{"formula": "Ba₂AgIrS₄", "sg": "C2/m, No. 12", "case": "1/1 superlattice", "xc": "r2SCAN+rVV10", "formation energy [eV/atom]": -1.25}